r²SCAN run on TiNi5Al4 (space group P4/mmm) finished: states at the Fermi level per eV per atom of its element (Ti 3d) = 1.38, states at the Fermi level per eV per atom of its element (Ni 3d) = 0.57, states at the Fermi level per eV per atom of its element (Al 3p) = 0.25
r²SCAN run on Ni8GeAs2 (space group C2/m) finished: states at the Fermi level per eV per atom of its element (Ni 3d) = 0.60, states at the Fermi level per eV per atom of its element (Ge 4s) = 0.053, states at the Fermi level per eV per atom of its element (Ge 4p) = 0.24, states at the Fermi level per eV per atom of its element (As 4s) = 0.037, states at the Fermi level per eV per atom of its element (As 4p) = 0.32
r²SCAN run on ZrMn4B2 (space group Cmmm) finished: states at the Fermi level per eV per atom of its element (Zr 4d) = 0.29, states at the Fermi level per eV per atom of its element (Mn 3d) = 0.49, states at the Fermi level per eV per atom of its element (B 2p) = 0.12
r²SCAN run on ordered Ba0.8125Sr0.1875 (space group Amm2) finished: states at the Fermi level per eV per atom of its element (Ba 5d) = 0.33, states at the Fermi level per eV per atom of its element (Sr 4d) = 0.25
r²SCAN run on TiNi15Zn4 (space group P4/mmm) finished: states at the Fermi level per eV per atom of its element (Ti 3d) = 0.35, states at the Fermi level per eV per atom of its element (Ni 3d) = 0.64, states at the Fermi level per eV per atom of its element (Zn 3d) = 0.020
r²SCAN run on NbRhPdAu (space group I-4m2) finished: states at the Fermi level per eV per atom of its element (Nb 4d) = 0.70, states at the Fermi level per eV per atom of its element (Rh 4d) = 0.37, states at the Fermi level per eV per atom of its element (Pd 4d) = 0.18, states at the Fermi level per eV per atom of its element (Au 5d) = 0.10
r²SCAN run on PuNi3-type ThFe3 finished: states at the Fermi level per eV per atom of its element (Th 6d) = 0.60, states at the Fermi level per eV per atom of its element (Th 5f) = 0.28, states at the Fermi level per eV per atom of its element (Fe 3d) = 0.71
r²SCAN run on AgCoCr4Se8 (space group F-43m) finished: states at the Fermi level per eV per atom of its element (Ag 4d) = 0.27, states at the Fermi level per eV per atom of its element (Co 3d) = 1.00, states at the Fermi level per eV per atom of its element (Cr 3d) = 0.27, states at the Fermi level per eV per atom of its element (Se 4p) = 0.46
r²SCAN run on Zr3Co2Zn (space group P4/mmm) finished: states at the Fermi level per eV per atom of its element (Zr 4d) = 0.58, states at the Fermi level per eV per atom of its element (Co 3d) = 0.17, states at the Fermi level per eV per atom of its element (Zn 3d) = 0.009
r²SCAN run on La2Pd4Ge3Bi (space group P-4m2) finished: states at the Fermi level per eV per atom of its element (La 5d) = 0.79, states at the Fermi level per eV per atom of its element (La 4f) = 0.11, states at the Fermi level per eV per atom of its element (Pd 4d) = 0.32, states at the Fermi level per eV per atom of its element (Ge 4s) = 0.054, states at the Fermi level per eV per atom of its element (Ge 4p) = 0.58, states at the Fermi level per eV per atom of its element (Bi 6s) = 0.063
r²SCAN+rVV10 run on SrZn3As3 (space group P6_3/m) finished: states at the Fermi level per eV per atom of its element (Sr 4d) = 0.10, states at the Fermi level per eV per atom of its element (Zn 3d) = 0.032, states at the Fermi level per eV per atom of its element (As 4s) = 0.007, states at the Fermi level per eV per atom of its element (As 4p) = 0.74
r²SCAN run on Zr2InS (space group R3m) finished: states at the Fermi level per eV per atom of its element (Zr 4d) = 0.93, states at the Fermi level per eV per atom of its element (In 5s) = 0.007, states at the Fermi level per eV per atom of its element (In 5p) = 0.16, states at the Fermi level per eV per atom of its element (S 3p) = 0.053
r²SCAN run on Y8RuZn2 (space group C2/m) finished: states at the Fermi level per eV per atom of its element (Y 4d) = 0.58, states at the Fermi level per eV per atom of its element (Ru 4d) = 0.24, states at the Fermi level per eV per atom of its element (Zn 3d) = 0.009
r²SCAN run on La2NiAl7Ge4 (space group P-42_1m) finished: states at the Fermi level per eV per atom of its element (La 5d) = 0.31, states at the Fermi level per eV per atom of its element (La 4f) = 0.10, states at the Fermi level per eV per atom of its element (Ni 3d) = 0.11, states at the Fermi level per eV per atom of its element (Al 3p) = 0.10, states at the Fermi level per eV per atom of its element (Ge 4s) = 0.022, states at the Fermi level per eV per atom of its element (Ge 4p) = 0.24
r²SCAN run on V2GaN (space group P6_3/mmc) finished: states at the Fermi level per eV per atom of its element (V 3d) = 1.21, states at the Fermi level per eV per atom of its element (Ga 4s) = 0.021, states at the Fermi level per eV per atom of its element (Ga 4p) = 0.10, states at the Fermi level per eV per atom of its element (N 2p) = 0.10
r²SCAN run on SrAu2Si2 (space group P4/nmm) finished: states at the Fermi level per eV per atom of its element (Sr 4d) = 0.32, states at the Fermi level per eV per atom of its element (Au 5d) = 0.13, states at the Fermi level per eV per atom of its element (Si 3p) = 0.44
r²SCAN run on Cu4Zn5Si (space group C2/m) finished: states at the Fermi level per eV per atom of its element (Cu 3d) = 0.083, states at the Fermi level per eV per atom of its element (Zn 3d) = 0.007, states at the Fermi level per eV per atom of its element (Si 3p) = 0.45
r²SCAN run on Sc6Mg5Al (space group Cmmm) finished: states at the Fermi level per eV per atom of its element (Sc 3d) = 1.57, states at the Fermi level per eV per atom of its element (Al 3p) = 0.23
r²SCAN+rVV10 run on Y8GaGe3Te4 (space group R-3m) finished: states at the Fermi level per eV per atom of its element (Y 4d) = 0.46, states at the Fermi level per eV per atom of its element (Ga 4s) = 0.001, states at the Fermi level per eV per atom of its element (Ga 4p) = 1.36, states at the Fermi level per eV per atom of its element (Ge 4s) = 0.002, states at the Fermi level per eV per atom of its element (Ge 4p) = 0.30, states at the Fermi level per eV per atom of its element (Te 5s) = 0.003
r²SCAN run on SrRu2Sn2B (space group P4/mmm) finished: states at the Fermi level per eV per atom of its element (Sr 4d) = 0.45, states at the Fermi level per eV per atom of its element (Ru 4d) = 0.39, states at the Fermi level per eV per atom of its element (Sn 5s) = 0.030, states at the Fermi level per eV per atom of its element (Sn 5p) = 0.25, states at the Fermi level per eV per atom of its element (B 2p) = 0.042
r²SCAN run on Sc4RhZnGa2 (space group R-3m) finished: states at the Fermi level per eV per atom of its element (Sc 3d) = 0.60, states at the Fermi level per eV per atom of its element (Rh 4d) = 0.56, states at the Fermi level per eV per atom of its element (Zn 3d) = 0.013, states at the Fermi level per eV per atom of its element (Ga 4s) = 0.030, states at the Fermi level per eV per atom of its element (Ga 4p) = 0.26
r²SCAN run on Ac3PN5 (space group I4/mcm) finished: states at the Fermi level per eV per atom of its element (Ac 6d) = 0.071, states at the Fermi level per eV per atom of its element (Ac 5f) = 0.052, states at the Fermi level per eV per atom of its element (P 3p) = 0.002, states at the Fermi level per eV per atom of its element (N 2p) = 0.44
r²SCAN run on Y2Pd3CuGe4 (space group P-4m2) finished: states at the Fermi level per eV per atom of its element (Y 4d) = 0.56, states at the Fermi level per eV per atom of its element (Pd 4d) = 0.23, states at the Fermi level per eV per atom of its element (Cu 3d) = 0.14, states at the Fermi level per eV per atom of its element (Ge 4s) = 0.056, states at the Fermi level per eV per atom of its element (Ge 4p) = 0.37
r²SCAN run on Pr2Re3B6 (space group C2/c) finished: states at the Fermi level per eV per atom of its element (Pr 5d) = 0.35, states at the Fermi level per eV per atom of its element (Re 5d) = 0.90, states at the Fermi level per eV per atom of its element (B 2p) = 0.13
r²SCAN run on PdAu2Sn2 (space group C2/c) finished: states at the Fermi level per eV per atom of its element (Pd 4d) = 0.19, states at the Fermi level per eV per atom of its element (Au 5d) = 0.082, states at the Fermi level per eV per atom of its element (Sn 5s) = 0.078, states at the Fermi level per eV per atom of its element (Sn 5p) = 0.38
r²SCAN run on YPdSn (space group P-62m) finished: states at the Fermi level per eV per atom of its element (Y 4d) = 0.42, states at the Fermi level per eV per atom of its element (Pd 4d) = 0.13, states at the Fermi level per eV per atom of its element (Sn 5s) = 0.033, states at the Fermi level per eV per atom of its element (Sn 5p) = 0.23
r²SCAN run on HfZrPd2Cu2Al2 (space group P-4m2) finished: states at the Fermi level per eV per atom of its element (Hf 5d) = 0.66, states at the Fermi level per eV per atom of its element (Zr 4d) = 0.76, states at the Fermi level per eV per atom of its element (Pd 4d) = 0.17, states at the Fermi level per eV per atom of its element (Cu 3d) = 0.14, states at the Fermi level per eV per atom of its element (Al 3p) = 0.27
r²SCAN run on CrAgAu6 (space group P4/mmm) finished: states at the Fermi level per eV per atom of its element (Cr 3d) = 0.25, states at the Fermi level per eV per atom of its element (Ag 4d) = 0.024, states at the Fermi level per eV per atom of its element (Au 5d) = 0.090
r²SCAN run on SrIn2Sn6 (space group Cmmm) finished: states at the Fermi level per eV per atom of its element (Sr 4d) = 0.30, states at the Fermi level per eV per atom of its element (In 5s) = 0.11, states at the Fermi level per eV per atom of its element (In 5p) = 0.21, states at the Fermi level per eV per atom of its element (Sn 5s) = 0.068, states at the Fermi level per eV per atom of its element (Sn 5p) = 0.35
r²SCAN run on PtCu2Au8 (space group C2/m) finished: states at the Fermi level per eV per atom of its element (Pt 5d) = 0.45, states at the Fermi level per eV per atom of its element (Cu 3d) = 0.10, states at the Fermi level per eV per atom of its element (Au 5d) = 0.094
r²SCAN run on NbWSi (space group Pnma) finished: states at the Fermi level per eV per atom of its element (Nb 4d) = 0.79, states at the Fermi level per eV per atom of its element (W 5d) = 0.71, states at the Fermi level per eV per atom of its element (Si 3p) = 0.092
r²SCAN run on Sr2YPd4Ga3 (space group P-4m2) finished: states at the Fermi level per eV per atom of its element (Sr 4d) = 0.50, states at the Fermi level per eV per atom of its element (Y 4d) = 0.96, states at the Fermi level per eV per atom of its element (Pd 4d) = 0.25, states at the Fermi level per eV per atom of its element (Ga 4s) = 0.042, states at the Fermi level per eV per atom of its element (Ga 4p) = 0.68